Q: What does r²SCAN with HSE06 band edges give for Ru at the Si position in disilicon dinitride oxide [Cmc2_1] (remark: less sure for a partly filled d or f shell; a charge may not be stable; an unsure finite-size correction; the carriers may be the host's own; the host's gap may be too narrow)?
A: The transition level above valence band (-3/-4) is 6.36 eV and the transition level below conduction band (-3/-4) is 0.25 eV.

Task: estimate the r²SCAN+rVV10 result for a slab model of the monoclinic ZrO2 (111) surface (P21/c, free-standing, 2 cation layers) (unpassivated) (remark: not checked against measurements).
Answer: effective coordination number in cation layer 1 (counted from the surface, mean of both faces) 5.5

Q: What does r²SCAN give for Au at the Ga position in zinc-blende gallium(III) phosphide (spin state with total moment 1 μB for defect charge -1 and 0 μB for defect charge -2) (remark: such energies were too low in their lab check)?
A: The vertical emission energy if radiative (electron capture at charge -1) is 0.88 eV, the vertical photoionization energy (electron release from charge -2) is 1.13 eV, the vertical emission energy if radiative (hole capture at charge -2) is 0.71 eV and the vertical photoionization energy (hole release from charge -1) is 0.96 eV.

Q: What does rev-vdW-DF2 give for a substitutional Sb atom in the top layer of W(100) (remark: this method missed its lab check on pure metals)?
A: The substitution energy (Sb taken from gaseous SbH3 minus 3/2 H2, W returned to solid W) is -3.44 eV and the segregation energy (from the like site 4.6 Å deep, negative if this site is favored) is -4.51 eV.

Task: estimate the RPBE on rescaled r²SCAN geometries result for S at a vacancy trap on the N sublattice of titanium mononitride [Fm-3m] (nearest neighbors of S: 6 Ti) (remark: not checked against measurements; the small cell strains the interstitial, raising its energy).
Answer: binding energy of interstitial S to the vacancy (positive if they attract, without zero-point energy) 6.30 eV and binding energy of interstitial S to the vacancy (positive if they attract, with zero-point energy from r2SCAN) 6.30 eV

Q: What does r²SCAN+rVV10 give for a free-standing (001) film of 4 cation layers cut from monoclinic (P21/c) Hf0.5Zr0.5O2 (Hf and Zr in alternate planes, in-plane lattice relaxed, with areas as cut, bare) (remark: not checked against measurements; the film left that phase as it relaxed, and what it became depends on the search)?
A: The mean cation Bader charge in cation layer 1 (counted from the surface, mean of both faces) is 2.61 e and the mean cation Bader charge in cation layer 2 (counted from the surface, mean of both faces) is 2.64 e.

Q: What does B2GP-PLYP-D3(BJ)//ωB97X-D3(BJ) give for the Ru(CO)3⁺ + H + 2e⁻ channel in electron ionization of gaseous RuH(CO)3 (remark: not checked against measurements)?
A: The thermochemical threshold energy at 0 K is 10.11 eV.

Q: What does PBEsol on rescaled r²SCAN geometries give for a freestanding 0.75-nm-thick (110)-oriented thin film of cobalt disilicide [Fm-3m] (4 layers of atoms, upper face decorated with ordered fluorine adatoms (5 nm⁻²), J ∥ [001], T = 300 K) (remark: not checked against measurements)?
A: The ballistic conductance per width (Fermi level shifted by -0.2 eV) is 3.68 G₀/nm, the ballistic conductance per width (Fermi level shifted by -0.1 eV) is 3.43 G₀/nm, the ballistic conductance per width (Fermi level shifted by +0.1 eV) is 3.34 G₀/nm and the ballistic conductance per width (Fermi level shifted by +0.2 eV) is 3.08 G₀/nm.

Task: estimate the DD-r²SCAN result for a N interstitial in monoclinic hafnia [P2_1/c] (spin state with total moment 1 μB for defect charge 0 and 0 μB for defect charge -1).
Answer: mass-weighted displacement ΔQ between the charge states (0/-1) 4.01 amu^½ Å and largest displacement of an atom between the charge states (0/-1) 0.40 Å

Task: estimate the RPBE//rev-vdW-DF2 result for CoO(Me-amd) adsorbed on the Co(0001) surface (Me-amd: N,N'-dimethylacetamidinate) (remark: the same calculation in rev-vdW-DF2 missed its lab check).
Answer: formation energy (against Co(s), CH4(g), NH3(g), H2O(g) and H2(g)) 6.41 eV

Task: estimate the PBEsol ΔSCF on r²SCAN+rVV10 geometries result for a C atom (in C7H12NOZr; bonded to 3 H and N; one of 2 alike) of the adsorbed product of the step O-Zr(C5H5)(NMe2)2* + H2O → O-Zr(C5H5)(NMe2)(OH)* + HNMe2 (earlier: ZrCp(NMe2)3 binds at O-H and loses NMe2 as HNMe2) on SiO2(101) (α-cristobalite, single SiOH: 4.9 nm⁻²) (areal coverage of 0.61 per square nanometer) (remark: its lab check passed, but had no case like this; the product may have lower forms).
Answer: core-level C 1s binding energy (from the vacuum level of the adsorbate-free surface, calibrated to one measured line) 291.04 eV

Q: What does PBE0-D4//rev-vdW-DF2 give for solid Ti(C7H7)(C5H4Me) (C7H7 has SMILES C1=CC=C[CH-]C=C1) (molecular crystal, space group P21/c, 4 formula units per primitive cell, hypothetical packing copied from the Zr analogue) (remark: the same calculation in rev-vdW-DF2 missed its lab check on differences between like compounds; melting and decomposition are ignored; this method overstates metal-organics' vapor pressures, on average over tenfold; a very soft mode may overstate the entropy and pressure)?
A: The log10 of the vapor pressure in Pa (25 °C) is 0.9, the log10 of the vapor pressure in Pa (50 °C) is 2.0, the log10 of the vapor pressure in Pa (100 °C) is 3.8, the log10 of the vapor pressure in Pa (150 °C) is 5.2 and the sublimation temperature at a vapor pressure of 1 Torr is 325 K.

Q: What does ωB97X-D3(BJ) give for gaseous ZnMe(NEt2) (name: (diethylamido)(methyl)zinc)?
A: The Zn-C distance (center to ligand) is 1.932 Å, the Zn-N distance is 1.825 Å and the C-Zn-N angle is 180 degrees.

Task: estimate the rev-vdW-DF2 result for the CNH/Rh(111) adsorption system (remark: this method missed its lab check).
Answer: formation energy (against CH4(g), NH3(g) and H2(g)) 1.48 eV

Q: What does RPBE at r²SCAN's lattice give for C at the N position paired with a vacant N site in beta-silicon nitride [P6_3/m] (charge state +2, C1 symmetry, close to Cs) (remark: the structure may be metastable in r2SCAN)?
A: The bond length C-Si (the shortest at the defect) is 1.689 Å.

Q: What does rev-vdW-DF2 give for Al–I bond cleavage in Al(acac)I* giving Al(acac)* + I* on Al3Sc(111) with Al/Sc termination (acac: acetylacetonate) (remark: this method puts whole depositions too far uphill)?
A: The reaction energy (each species adsorbed separately) is 0.14 eV.

Q: What does ωB97M-V/SMD//B3LYP-D4 give for the aqueous cleavage of the Zr-O bond of ZrF3-OZr(OH)3 (a cluster model of ZrO2) by OH⁻ (3 further explicit waters, etchant at 1 mol/L, hydrolysis) (remark: this method missed its lab check; includes the metal's uptake of water; the metal may hold too few waters; forms with a further bridge, which can be much lower, were left out)?
A: The electronic energy of the reactant complex relative to the separated reactants is -227.8 kJ/mol, the electronic energy of the transition state relative to the separated reactants (Zr-O breaks) is -164.7 kJ/mol and the electronic energy of the product complex relative to the separated reactants is -199.0 kJ/mol.

Q: What does r²SCAN give for an added In atom in a-SiO2 (net charge +1, mean of the cells) (remark: a learned potential made the glass)?
A: The Bader charge of In (at the start of migration) is 0.92 e, the net spin moment (at the start of migration) is 0 μB, the distance from In to its nearest atom (at the start of migration) is 2.76 Å and the strain energy of the glass (at the start of migration) is 0.25 eV.

Q: What does ωB97X-D3(BJ) give for gaseous ScH2⁺ (singlet, cation of: scandium dihydride) (remark: a ground state's spin is unsure)?
A: The Hirshfeld charge on the Sc atom is 1.27 e and the Hirshfeld charge on each H atom is -0.14 e.

Q: What does r²SCAN+rVV10 give for layered hexagonal Zn0.67Mg0.33O (layers constrained to be planar) doped with 4.17% Na on the cation sublattice and charge-compensated by 2.08% vacancies on the O sublattice (no applied stress, one SQS realization with cell contents Zn30Mg16Na2O47)?
A: The volume per cation site is 22.42 Å³ and the c/a ratio is 1.249.

Q: What does ωB97M-V/SMD//B3LYP-D4 give for the aqueous oxidation of the Si-B bond of Si(OH)3-BH3⁻ (a cluster model of boron-doped silicon) by peracetic acid (3 further explicit waters, etchant at 1 mol/L, one-step oxidation) (remark: this method missed its lab check)?
A: The Gibbs energy of the reactant complex relative to the separated reactants (25 °C) is 16.2 kJ/mol, the Gibbs energy of the transition state relative to the separated reactants (Si-O forms, B-O forms, Si-B breaks and O-O breaks, 25 °C) is 105.6 kJ/mol and the Gibbs energy of the product complex relative to the separated reactants (25 °C) is -494.2 kJ/mol.

Q: What does r²SCAN give for Mo [Im-3m] (under a constant hydrostatic tension of 2 GPa, in tension along [111], other stresses relaxed, stress and strain counted from the hydrostatic state) (remark: past the first instability in r2SCAN)?
A: The stiffness of the softest long-wavelength acoustic wave (at 22.5% tensile strain) is 32.2 GPa.

Q: What does transition-state theory on r²SCAN+rVV10 give for the reaction Si-O + NH3 → Si-NH2 + H-O of one molecule with one Si-O bond in amorphous phase of Al2SiO5 (one site selected for a low-lying product, d(Si–O) = 1.6 Å, ∠Si–O–Al = 156°, attacked Si with 4 O neighbors, leaving O with 1 Si and 1 Al) (remark: not checked against measurements; a learned potential made the glass; other bonds change too; may be several orders of magnitude too high; the search is unsure in glasses with a metal; the highest of 3 saddles; includes the molecule's move from another atom, where it may react more easily; rough, as the saddle's unstable mode wasn't resolved; a higher saddle may lie on the way; no tunnelling or back reaction)?
A: The log10 of the rate constant in s⁻¹ (once the molecule is beside the bond, 25 °C) is -26.5.

Q: What does HSE06 on r²SCAN geometries give for a Ga atom (bonded to 4 O; 2.38 Å from the defect) at interstitial H (charge -1; as H on metal; nearest metals Zn at 1.7 Å, In at 2.0 Å, Ga at 2.4 Å, Zn at 3.0 Å and Ga at 3.1 Å) in non-crystalline InGaZnO4 formed by cooling at 3 kelvin per picosecond (remark: such values missed their lab check; a learned potential made the glass; usually not the lowest form at this charge)?
A: The quadrupole coupling C_Q of ⁷¹Ga is -20.9 MHz.

Q: What does PBE0-D3(BJ)//ωB97X-D3(BJ) give for the gas-phase dissociative ionization e⁻ + Mo(CO)3(PMe3) → Mo(CO)2(PMe3)⁺ + CO + 2 e⁻ (remark: not checked against measurements)?
A: The thermochemical threshold energy at 0 K is 8.57 eV.

Task: estimate the rev-vdW-DF2 result for RuH(PF3)2 adsorbed on the Al-terminated RuAl(100) surface.
Answer: net Bader charge on the adsorbate -2.32 e, work function change on adsorption (one adsorbate per 1.07 nm²) 1.78 eV and highest harmonic wavenumber of the adsorbate 1443 cm-1

Task: estimate the r²SCAN+rVV10 result for wurtzite GaN co-doped with Mg (12.5% of cation sites) and Si (12.5% of cation sites) (zero stress, single Ga36Mg6Si6N48 SQS, homogeneous polarization switching via the nonpolar h-BN-like phase) (remark: this method missed its lab check; real films switch at far lower fields).
Answer: intrinsic coercive field from the path's steepest slope (forward) 42.7 MV/cm and intrinsic coercive field from the path's steepest slope (backward) 42.7 MV/cm

Task: estimate the HSE06 on r²SCAN geometries result for 3C-SiC:Al (F-43m, [Al] = 1.8×10²¹ cm⁻³, 3.7% of Si sites) (neutral dopants on a regular lattice, r2SCAN cell of the dopant-free crystal, SOC off) (remark: not checked against measurements).
Answer: Fermi level below the valence band edge (undoped host with as many holes in jellium) 0.214 eV

Task: estimate the optB88-vdW//rev-vdW-DF2 result for adsorbed CH3CH2CH2CH2 on the Ru/Si-terminated (110) surface of CsCl-type RuSi (remark: the same calculation in rev-vdW-DF2 missed its lab check).
Answer: formation energy (against CH4(g) and H2(g)) 2.21 eV

Task: estimate the RPBE+D4 result for diffusion of the Mo self-interstitial along the coincidence interface of tetragonal MoSi2(110) with two sheets of graphene (surface cell ratio 4:13, relative rotation 13.9°, residual graphene strain 2.1% / 1.8%) (remark: the same calculation in r2SCAN missed its lab check; an idealized interface; its dispersion energy is unsure).
Answer: migration barrier (along [-111]) 0.89 eV, migration barrier (in the plane, perpendicular to [-111]) 0.89 eV, migration barrier in the easiest direction minus the bulk's -0.45 eV and migration barrier in the easiest direction minus the bulk's, plus the segregation energy -7.29 eV

Q: What does r²SCAN give for Al at the Si position paired with a vacant C site in 4H-silicon carbide (4H host, defect charge +1, C site (C–Si 4 × 1.89 Å) and Si site (Si–C 4 × 1.88–1.89 Å)) (remark: such values missed their lab check)?
A: The initial-state C 1s binding-energy shift from the perfect crystal (mean over 3 atoms 2.4 Å from the defect's centre) is -0.12 eV, the initial-state C 1s binding-energy shift from the perfect crystal (mean over 6 atoms 3.2 Å from the defect's centre) is 0.70 eV, the initial-state C 1s binding-energy shift from the perfect crystal (one atom 4.0 Å from the defect's centre, the lower in value of 2 sorts there) is 0.30 eV and the initial-state C 1s binding-energy shift from the perfect crystal (mean over 3 atoms 4.0 Å from the defect's centre, the higher in value of 2 sorts there) is 0.70 eV.

Q: What does r²SCAN+rVV10//rev-vdW-DF2 give for BH2OH adsorbed on Ru(0001) (remark: the same calculation in rev-vdW-DF2 missed its lab check on binding energies)?
A: The harmonic free energy of adsorption at 10 Pa (200 °C) is -1.28 eV, the harmonic free energy of adsorption at 10 Pa (300 °C) is -1.01 eV and the harmonic free energy of adsorption at 10 Pa (400 °C) is -0.75 eV.